Calculated properties

- orthorhombic barium neodymium cobalt oxide (Ba$_2$Nd$_2$Co$_4$O$_{11}$) (Pmmm, #47), (001) surface plane, Co$_2$O$_3$-terminated, with 2 O beneath, from the bulk band edges: DFT-r2SCAN (remark: 4f levels left out) IP 5.52 eV
- monoclinic gold tin phosphide (Au$_3$SnP$_7$) (P2$_1$/m, #11), (010) surface plane, Au-terminated, with 2 P beneath, from the bulk band edges: DFT-HSE06 IP 5.58 eV
- cotunnite (PbCl2) (Pnma), (101) surface, ending in Cl over Pb, from the bulk band edges: r2SCAN+rVV10 IP 7.32 eV
- tetragonal ordered Ba$_{0.25}$Sr$_{0.75}$TiO$_3$(101) surface (P4/mmm, #123), terminated by half a plane of BaO, with TiO$_2$ beneath, from the bulk band edges: DFT-HSE06 IP 5.58 eV
- monoclinic copper niobium oxide (Cu$_2$Nb$_8$O$_{21}$) (C2/m, #12), (010) surface plane, terminated by half a plane of Cu, with 6 O beneath, from the bulk band edges: DFT-HSE06 IP 6.77 eV
- orthorhombic SrBi$_2$Ta$_2$O$_9$ (SBT) (Aea2, #41), (010) surface plane, SrO-terminated, with 2 O beneath, from the bulk band edges: DFT-HSE06 IP 4.43 eV
- rhombohedral ordered Mg$_{0.5}$Hg$_{0.5}$Se(01$\bar{1}$8) surface (R3m, #160), MgHgSe$_2$-terminated, with MgHgSe$_2$ beneath, from the bulk band edges: DFT-HSE06 IP 6.12 eV
- tetragonal ordered CuGa$_{0.5}$Al$_{0.5}$Se$_2$(101) surface (I$\bar{4}$, #82), Se-terminated, with Al, Se and Ga beneath, from the bulk band edges: DFT-r2SCAN IP 5.28 eV
- orthorhombic gallium tin oxide (Ga$_2$SnO$_4$) (Ama2, #40), (010) surface plane, terminated by 2 Ga, with 3 O beneath, from the bulk band edges: DFT-r2SCAN IP 6.40 eV
- α-lanthanum scandium borate(10$\bar{2}$) surface, terminated by half a plane of B$_4$O$_{12}$, with LaSc$_3$ beneath, from the bulk band edges: DFT-r2SCAN IP 7.59 eV
- triclinic Cs2 In2 O16 Te6(012) surface (P$\bar{1}$, #2), O-terminated, with half a plane of Te and Cs beneath, from the bulk band edges: DFT-r2SCAN IP 6.08 eV
- monoclinic Gd1 H2 N1 O5(001) surface (P2$_1$, #4), terminated by O (out of NO$_2$), with NO (out of NO$_2$) and O beneath, from the bulk band edges: r2SCAN+rVV10 IP 8.96 eV
- orthorhombic Pb(OH)Cl (lead hydroxide chloride) (Pnma, #62), (101) surface plane, Cl-terminated, with H beneath, from the bulk band edges: DFT-r2SCAN IP 6.29 eV
- monoclinic K$_4$(H$_6$TeO$_6$)(P$_4$O$_{12}$)·2H$_2$O(001) surface (C2/c, #15), H-terminated, with O, KHO (out of KH$_2$O$_3$) and OP beneath, from the bulk band edges: DFT-r2SCAN IP 7.17 eV
- Mg2Cd2TeSe3 (C2), (001) surface, ending in half a plane of Cd over Te, from the bulk band edges: DFT-HSE06 IP 6.31 eV
- Sm2SCl4 (C2/c), (100) surface, ending in Cl over Sm, from the bulk band edges: DFT-HSE06 (remark: 4f levels left out) IP 8.30 eV